First-principles data

## SnGeSi in Pmm2, uniaxial strain ε = +0.75% along [001]
GGA-PBEsol results
DOS within ~0.4 eV of EF: 0.113 states/eV per atom
total energy per atom referenced to zero strain: 0.319 meV per atom
uniaxial normal stress (compression negative): 0.480 GPa

## BST50 in P4/mmm, -3% isotropic strain within the (110) plane
GGA-PBE results
conduction-band effective mass: 0.55 m_0

## layered perovskite rubidium lanthanum tantalate
r2SCAN meta-GGA results
average volume per atom: 15 Å³ per atom

## Fe4Se3Te in Pmm2
SCAN results
DOS(EF): 0.618 states/eV per atom
spin polarization near the Fermi level: -28.43 %
maximum site-projected spin moment: 2.498 μ_B

## Ge4Si3 in R3m, -2.4% biaxial strain in the (0001) plane
Tersoff (force field) results
average volume per atom: 21 Å³ per atom

## Sc3AlGaN5 in Imm2, +0.75% biaxial strain in the (010) plane
GGA-PBE results
remark: doubtful
direction-averaged optical dielectric constant: 9.079
direction-averaged n(0): 3.013

## NbReS4 in P-6m2
rev-vdW-DF2 results
average volume per atom: 18 Å³ per atom

## Cd2ZnS2Se in P3m1, +2.25% biaxial strain in the (0001) plane
GGA-PBEsol results
mh* (harmonic average over directions): 0.294 m_0
total energy per atom referenced to zero strain: 6.502 meV per atom
half-trace of the in-plane stress tensor (compression negative): 2.067 GPa

## Co15Al4 in P4/mmm, -2% isotropic strain within the (001) plane
MEAM (force field) results
average volume per atom: 12 Å³ per atom

## ReSeTe in P-6m2
r2SCAN meta-GGA results
total magnetic moment per atom: 0.3 Bohr magnetons per atom

## wurtzite mercury telluride
GGA-PBE results
lattice constant a: 4.701 Å
lattice parameter c: 7.718 Å
mass density: 7.379 g/cm^3
average nearest-neighbor distance ⟨dNN⟩: 2.882 Å
shortest Hg nearest-neighbour distance: 2.882 Å
maximum distance from Hg to its first-shell neighbors: 2.890 Å
measured: HgTe (coloradoite, F-43m): density = 8.09 g/cm³ (given as specific gravity of mineral)

## Ge3Hf3N8 in P-6, -1% isotropic strain within the (0001) plane
GGA-PBE results
average volume per atom: 15 Å³ per atom

## InCu3O2 in R-3m
PW91 results
remark: without LO-TO splitting
ω_max(Γ): 584 cm^-1

## Lu2TaNbO8 in C2
r2SCAN meta-GGA results
mass density: 8.737 g/cm^3
average nearest-neighbor distance ⟨dNN⟩: 1.953 Å
lattice constant a: 6.971 Å
b: 10.84 Å
lattice parameter c: 5.047 Å
β angle of the conventional unit cell: 131.5 degrees

## MgHgSe2 in P3m1, uniaxial strain ε = -1.5% along [1-100]
GGA-PBEsol results
lattice constant a: 4.252 Å
lattice parameter c: 6.941 Å
mass density: 5.785 g/cm^3
average nearest-neighbor distance ⟨dNN⟩: 2.595 Å
shortest Se nearest-neighbour distance: 2.574 Å
maximum distance from Se to its first-shell neighbors: 2.656 Å

## HfSnO4 in Cm
DFT-LDA results
remark: doubtful: it includes the strain energy of another functional's geometry
ΔEf: -2.9 eV atom⁻¹